Simulation summary

Al<sub>2</sub>O<sub>3</sub> glass, reaction Al-O + H2S → Al-SH + H-O of one molecule with one Al-O bond, in the product state for one representative 1.75 Å Al–O bond, attacked Al initially coordinated by 4 O, leaving O by 3 Al at 123° and 132° to that bond / r²SCAN+rVV10 (remark: a learned potential made the glass; other bonds change too; the attacked bond doesn't fully break) / distance from the attacked Al to the leaving O: 1.86 Å / distance from the attacked Al to the molecule's S: 2.66 Å / distance from the molecule's S to the transferred H: 4.05 Å / distance from the leaving O to the transferred H: 0.97 Å
α-quartz SiO<sub>2</sub>(0001) with 9.7 OH per nm², all in geminal Si(OH)2 pairs, etch step (*O)Si(OH)3 + HCOOH(g) → *OH + Si(OCHO)(OH)3(g) (HCOOH breaking the last Si-O back bond; once the site has reacted with 1 H2O), periodic surface cell, 1.44 nm² in area / transition-state theory on rev-vdW-DF2//r²SCAN+rVV10 (remark: r2SCAN+rVV10 missed its lab check on barriers) / log10 of the rate of crossing the barrier in s⁻¹ (from the gas at 1 Torr, per free site, 25 °C): -27.8 / log10 of the rate of crossing the barrier in s⁻¹ (from the gas at 1 Torr, per free site, 250 °C): -16.1 / log10 of the rate of crossing the barrier in s⁻¹ (from the gas at 1 Torr, per free site, 600 °C): -9.7 / log10 of the rate constant of crossing the barrier in s⁻¹ (from the adsorbed state, 25 °C): -27.7 / log10 of the rate constant of crossing the barrier in s⁻¹ (from the adsorbed state, 250 °C): -11.1 / log10 of the rate constant of crossing the barrier in s⁻¹ (from the adsorbed state, 600 °C): -2.2
*COOH → *CO + *OH on the Si-terminated (10-12) facet of NbSi<sub>2</sub> / harmonic transition-state theory on optB88-vdW//rev-vdW-DF2 (remark: the same calculation in rev-vdW-DF2 missed its lab check on barriers; the surface itself rearranges) / log10 of the forward rate constant in s⁻¹ (200 °C): 6.1 / log10 of the forward rate constant in s⁻¹ (300 °C): 7.4 / log10 of the forward rate constant in s⁻¹ (400 °C): 8.4 / log10 of the backward rate constant in s⁻¹ (300 °C, per site at unit coverages): -4.3
diamond-cubic Ge (space group Fd-3m), Y on Ge's site, charge +1, Y relaxed off the site, no free-carrier scattering / HSE06 (partly with r²SCAN force constants) + T-matrix and Boltzmann transport (remark: the same calculation in r2SCAN missed its lab check on dopants that give free carriers; rough, as it's largely extrapolated to long waves; from a small supercell, whose images affect the defect strongly; rough, as an atom is too loosely held to be harmonic) / lattice thermal conductivity at 300 K (1e21 defects/cm³): 7.56 W/(m K)
ZnO (wurtzite), Mg content 33.3% of cation sites, (0001) film, equibiaxial strain +1%, one SQS realization (Zn<sub>32</sub>Mg<sub>16</sub>O<sub>48</sub>), single polarization domain / r²SCAN+rVV10 (remark: not checked against measurements) / piezoelectric constant e33: 1.64 C/m² / piezoelectric constant e31: -0.61 C/m² / piezoelectric constant e15: -0.44 C/m² / piezoelectric constant e31,f of a clamped film: -1.63 C/m²
amorphous In-Ga-Zn-O (In:Ga:Zn = 10:1:1), Zn atom (bonded to 4 O; 3.76 Å from the defect) at an O vacancy (charge +2; the missing O was bonded to 2 In and 1 Ga; nearest metals In at 2.0 Å, In at 2.2 Å, Ga at 2.3 Å, In at 3.6 Å and Zn at 3.8 Å) / HSE06 on r²SCAN geometries (remark: such values missed their lab check; a learned potential made the glass; includes a lasting rearrangement of the glass) / quadrupole coupling C_Q of ⁶⁷Zn: 26.9 MHz
gas-phase dissociative electron attachment e⁻ + Si(allyl)H3 → SiH3⁻ + allyl / r²SCAN-D4//ωB97X-D3(BJ) (remark: not checked against measurements) / thermochemical threshold energy at 0 K: 1.40 eV
Ge–Si bond cleavage in Ge(SiH<sub>3</sub>)<sub>2</sub>(OH)-SiH<sub>3</sub> (a cluster model of SiGe) by F⁻ in aqueous solution, associative pathway, 3 additional explicit waters, etchant concentration 1 mol/L / ωB97M-V/SMD//B3LYP-D4 (remark: this method missed its lab check) / Gibbs energy of the reactant complex relative to the separated reactants (25 °C): 23.3 kJ/mol / Gibbs energy of the first intermediate relative to the separated reactants (adduct, 25 °C): 34.5 kJ/mol / Gibbs energy of the second transition state relative to the separated reactants (Ge-Si breaks, 25 °C): 140.4 kJ/mol / Gibbs energy of the second intermediate relative to the separated reactants (with the bond broken and a new group on the center, 25 °C): 131.5 kJ/mol / Gibbs energy of the third transition state relative to the separated reactants (H transfer, 25 °C): 142.2 kJ/mol / Gibbs energy of the product complex relative to the separated reactants (25 °C): 26.8 kJ/mol
4H-CSi, Si-site Cu, 4H polytype, charge +1, spin 1, on the hexagonal site of Si, about C1 symmetry, nucleus: Si with 4 C at 1.87 to 1.89 Å, 1.87 Å from the atom with the most spin / HSE06 (remark: the isotropic part lacks core polarization) / principal ²⁹Si hyperfine value (smallest in size): 8.50 MHz / principal ²⁹Si hyperfine value (middle in size): 9.41 MHz / principal ²⁹Si hyperfine value (largest in size): 9.74 MHz
baddeleyite (O<sub>2</sub>Zr), Mg-vacancy pair (Mg<sub>Zr</sub>–V<sub>O</sub>), minimum-energy configuration at every charge state / DD-r²SCAN (remark: a doubtful electronic state; not checked against measurements) / relaxation volume (charge -1, Fermi level at the valence band top): 0.0 Å³ / relaxation volume (charge -1, Fermi level at the conduction band bottom): -0.3 Å³
bare Mo(110), bis(tert-butylimido)bis(dimethylamido)molybdenum adsorbed on a full inhibitor layer of bis(dimethylamino)dimethylsilane (bound by SiMe2(NMe2)2 → SiC6H17N2* + ½ H2; 2.0 per nm²), 1.54 nm² cell, gas at 10 Pa / transition-state theory on rev-vdW-DF2//r²SCAN+rVV10 (remark: not checked against measurements; with estimated vibrations) / log10 of the equilibrium fractional coverage by the intact molecule, ignoring reactions (250 °C): -10.4
CRu<sub>3</sub>Sc (space group #221), (111) single crystal, transport along [10-1], fully diffuse surface scattering (p = 0) / r²SCAN + a Boltzmann size-effect model (remark: not checked against measurements; its bulk resistivity comes from a calculation that missed its lab check) / square-wire resistivity at 295 K (5 nm wide): 39.6 μΩ cm / square-wire resistivity at 295 K (10 nm wide): 26.3 μΩ cm / square-wire resistivity at 295 K (20 nm wide): 19.5 μΩ cm
bcc-Mo(110)/B1-TiC(001)/bcc-Mo(110) trilayer with 4 atomic layers of TiC, bottom layer first, near-coincidence cell with 7, 5 and 7 surface unit cells, strain no more than 2%, twist angles between neighbouring crystals' close-packed directions θ<sub>1</sub> = 9°, θ<sub>2</sub> = 9° / PBEsol (remark: the same calculation in r2SCAN missed its lab check; an idealized interface) / work of adhesion (between the TiC and the upper Mo): 3.87 J/m²
free-standing (0001) film of 8 cation layers cut from layered hexagonal (P63/mmc) GaN, Miller indices referred to a 3.3 × 3.3 × 4.7 Å cell, clean surface / r²SCAN on r²SCAN+rVV10 geometries (remark: not checked against measurements) / surface energy (mean of both faces): 0.41 J/m2 / energy relative to the bulk wurtzite (P63mc) phase: 558.7 meV per cation / energy of the crystal that it was cut from relative to the bulk wurtzite (P63mc) phase: 498.2 meV per cation / magnitude of the difference between its faces' vacuum levels: 0.00 eV
clean bixbyite In<sub>2</sub>O<sub>3</sub>(111) surface, surface In atom (bonded to 5 O, and to O of the adsorbate; 1.3 Å below the adsorbate-free surface's top heavy atom; one of 2 alike) beside reacted MoO2Cl2 (split into ClMoO2 (on In and O) and Cl (on In)), adsorbed at an areal density of 0.56/nm² / r²SCAN ΔSCF on r²SCAN+rVV10 geometries (remark: its lab check passed, but had no case like this; other products may be lower) / core-level In 3d5/2 binding-energy shift (relative to the substrate's own line): 0.12 eV / initial-state part of the In 3d5/2 shift (relative to the substrate's own line): 0.03 eV / final-state (screening) part of the In 3d5/2 shift (relative to the substrate's own line): 0.09 eV
amorphous In-Ga-Zn oxide (In:Ga:Zn = 1:2:1), H atom (neighbours Ga at 1.60 Å (which has 4 O), Zn at 1.92 Å (4 O), In at 2.43 Å (3 O); nearest O at 2.37 and 2.40 Å) at an O vacancy holding one H (charge -1; as H on metal; the missing O was bonded to 1 In and 2 Ga; nearest metals In at 1.6 Å, Ga at 1.7 Å, Ga at 2.0 Å, Zn at 3.4 Å and In at 3.8 Å) / HSE06 on r²SCAN geometries (remark: such values missed their lab check, which had only other elements; a learned potential made the glass; metals trap two of the electrons, and in HSE06 such forms are almost never as stable as charge +1) / quadrupole coupling C_Q of ²H: 0.078 MHz / field-gradient asymmetry η: 0.20
thermal ALD of Al3Sc on Al/Sc-terminated Al3Sc(111) from Sc(acac)3, then Al(N(CH3)2)3, then H2, doses: 10 Pa for 2 s then 100 Pa for 10 s then 100 Pa for 10 s, with 5 s purges, acac: acetylacetonate / a mean-field microkinetic model on RPBE//rev-vdW-DF2 (worse than guessing on published processes) (remark: this model missed its lab check; the model has no sink for the precursor's carbon, so any that stays limits growth; saturation is unsure, as dense layers rebuild the surface; no growth of Al3Sc; that may be false, as this functional puts deposition too far uphill) / net Al growth per cycle (100 °C): 0.00 atoms/nm² / net Sc growth per cycle (100 °C): 0.00 atoms/nm² / net Al growth per cycle (200 °C): 0.00 atoms/nm² / net Sc growth per cycle (200 °C): 0.00 atoms/nm²
uncovered (0001) face of ruthenium, C atom (in CO; bonded to O, and to Ru of the surface; one of 2 alike) of the adsorbed product of the step Co(C5H5)(CO)* → Co(C5H5)* + CO* (earlier: CoCp(CO)2 dissociates at its bond to CO), adsorbed at an areal density of 0.99/nm² / PBEsol ΔSCF on r²SCAN+rVV10 geometries (remark: its lab check passed, but had no case like this; not fully relaxed in its magnetic state; may be in another magnetic state; the product may have lower forms) / core-level C 1s binding energy (from the Fermi level, calibrated to one measured line): 285.68 eV
Ga<sub>3</sub>Zr<sub>2</sub> (space group #43), crystal structure from r2SCAN, cell edges c, a, b in order of increasing length / HSE06 + Boltzmann transport with a constant mean free path (remark: the same calculation in r2SCAN missed its lab check) / apparent carrier density from the size of the mean Hall coefficient at 295 K: 1.34 ×10²² cm⁻³ / Hall mobility at 295 K per nm of mean free path: 2.36 cm²/(V s)
Si(100)-(2×1), with one H on each dimer atom, etch step (*Si)2(*SiH)SiF + HF(g) → (*Si)2SiF2 + *SiH2 (HF breaking the Si-Si dimer bond; doped with As; As in place of a subsurface Si, two bonds from the site), 1.18 nm² cell / r²SCAN+rVV10 (remark: a state is metallic, and so sensitive to the k-mesh; for very heavy doping, and the dopant's effect is uncertain by about 0.1 eV) / change in the cell's outward dipole (with the products adsorbed, from the surface before the step): 0.01 e Å
Hf (space group P63/mmc), La on Hf's site at the I2 stacking fault on (0001) / r2SCAN / distance from La to its nearest atom (on the site nearest the fault plane): 3.233 Å / distance from La to its nearest atom (far from the fault): 3.219 Å / relaxation volume (far from the fault): 9.6 Å³
unsupported 6-cation-layer (101) slab cleaved from ferroelectric o-HfO<sub>2</sub> (Pca21), spontaneous polarization along c, positive termination takes up 1 OH⁻ and negative termination 1 H⁺, both per 36 Å² / LDA on r²SCAN+rVV10 geometries (remark: not checked against measurements; sensitive to the arrangement of H) / vacuum level at the polarization's positive face minus that at its negative face: 0.07 eV
(001)-oriented anatase TiO<sub>2</sub>/GeO<sub>2</sub> superlattice, 3/1 cation-layer repeat, stress σ = 0, SG P-4m2, ideal anatase axes, a ≤ b / LDA (remark: the same calculation in r2SCAN+rVV10 missed its lab check) / soft-mode frequency along a: 264 cm-1 / soft-mode frequency along b: 264 cm-1 / soft-mode frequency along c: 392 cm-1 / soft-mode share of the ionic permittivity along a: 0.40 / soft-mode share of the ionic permittivity along b: 0.40 / soft-mode share of the ionic permittivity along c: 0.10
cleavage of the Si-N bond in Si(NH<sub>2</sub>)<sub>3</sub>-N(SiH<sub>3</sub>)<sub>2</sub> (Si3N4 cluster model) by aqueous HF in the presence of HCl, 1 M pre-complexed etchant, +3 explicit H2O, associative route / ωB97M-V/SMD//B3LYP-D4 (remark: this method missed its lab check; probably overstates the barrier, as another protonated group would leave first; ωB97M-V's Si-N barriers are far below those from measured etch rates) / Gibbs energy barrier at 25 °C (largest rise from the reactants or any minimum reached first): 81.7 kJ/mol / log10 of the Eyring rate per bond in s⁻¹ (25 °C, 1 mol/L of preassociated etchant): -1.5
amorphous Si<sub>3</sub>N<sub>4</sub> film surface with NH<sub>2</sub> and NH site densities of 4.3 and 4.3 nm⁻², respectively, tetrakis(ethylmethylamido)hafnium adsorbed on a full inhibitor layer of acetic acid (bound by AcOH + NH2* → C2H3O2* + NH3; 4.3 per nm²), less one molecule per cell,, 1.16 nm² periodic slab, gas held at 10 Pa / transition-state theory on HSE06-D3(BJ)//r²SCAN+rVV10 (remark: not checked against measurements; crowded by its periodic images; one patch of a glass that a learned potential made; the slab has a lower form; with estimated vibrations) / log10 of the equilibrium fractional coverage by the intact molecule, ignoring reactions (250 °C): -7.6
the gas-phase dissociative electron attachment e⁻ + MgHCl → MgH⁻ + Cl / CCSD(T)//ωB97X-D3(BJ) (remark: not checked against measurements) / thermochemical threshold energy at 0 K: 4.02 eV
a-InGaZnO<sub>4</sub> at a low density of 5.24 g/cm³, In atom (with a share of the trapped electrons; neighbours O at 2.13, 2.19, 2.21 and 2.29 Å; nearest metal In at 2.81 Å; 1.84 Å from the defect) at an O vacancy (charge 0; the missing O was bonded to 2 In and 1 Ga; nearest metals In at 1.7 Å, In at 1.8 Å, Ga at 2.2 Å, Ga at 2.9 Å and In at 3.4 Å) / r2SCAN (remark: such values missed their lab check, which had only other elements; a learned potential made the glass; the sign means little, as η is near 1) / quadrupole coupling C_Q of ¹¹⁵In: 296 MHz / field-gradient asymmetry η: 0.96
Cl loss from SiH<sub>2</sub>Cl* to give SiH<sub>2</sub>* and Cl* on the Si-terminated (210) facet of TiSi (axis convention b < c < a) / RPBE//rev-vdW-DF2 / activation barrier from the adsorbed reactant: 0.07 eV
InF3(01-12), reaction In* + 3 F* + 2 CH4(g) → In vacancy + InF(CH3)2(g) + 2 HF(g) at a top In atom (originally bonded to 6 F), 1.17 nm² cell / r²SCAN+rVV10 (remark: this method missed its lab check on which materials etch) / overall reaction energy per atom removed: 6.44 eV
gas-phase reaction Rh(C5Me5)(CO)2 + H2 → RhH(CO)2 + C5Me5H / transition-state theory on ωB97M(2)//PBE0-D3(BJ) (remark: not checked against measurements; the saddle lies below the separated products; oxidative addition wasn't searched) / log10 of the rate per molecule in s⁻¹ under 100 Pa of the co-reactant (200 °C): -15.6 / log10 of the rate per molecule in s⁻¹ under 100 Pa of the co-reactant (300 °C): -12.2 / log10 of the rate per molecule in s⁻¹ under 100 Pa of the co-reactant (400 °C): -9.9
gas-phase reaction In(Me-amd) → In + Me-amd, Me-amd: N,N'-dimethylacetamidinato / a collision-limit estimate on r²SCAN-D4//PBE0-D3(BJ) (remark: not checked against measurements; spin-orbit coupling is treated only roughly) / log10 of an upper bound on the high-pressure rate constant in s⁻¹ (200 °C): -17.1 / log10 of an upper bound on the high-pressure rate constant in s⁻¹ (300 °C): -11.3 / log10 of an upper bound on the high-pressure rate constant in s⁻¹ (400 °C): -7.2
amorphous In-Ga-Zn-O (In:Ga:Zn = 2:1:2), O atom (bonded to 3 In and 1 Ga; to 1 In, 1 Ga and 1 Zn without the defect; 2.53 Å from the defect) at an O vacancy holding two H (charge 0; as two H on metals; the missing O was bonded to 2 In, 1 Ga and 1 Zn; nearest metals Zn at 1.9 Å, In at 2.2 Å, Ga at 2.3 Å, In at 2.6 Å and Zn at 3.1 Å) / r2SCAN (remark: such values missed their lab check; a learned potential made the glass; includes a lasting rearrangement of the glass) / quadrupole coupling C_Q of ¹⁷O: -3.04 MHz / field-gradient asymmetry η: 0.51